DFT results

formula, symmetry, functional, lowest photon energy with direct absorption coefficient α_dir ≥ 1 μm⁻¹ [eV], calculated blueshift of the absorption onset from the bandgap [eV], lowest photon energy with direct absorption coefficient α_dir ≥ 10 μm⁻¹ [eV], α at 589 nm (direct transitions only) [per μm], ideal solar cell efficiency for a 0.5 μm thick absorber with direct absorption only [%]
tetragonal rubidium manganese chloride Rb2MnCl4, I4/mmm, r2SCAN+U+rVV10 shifted to the HSE06 gap, 5.70, 0.30, 6.33, 0.00, 0.0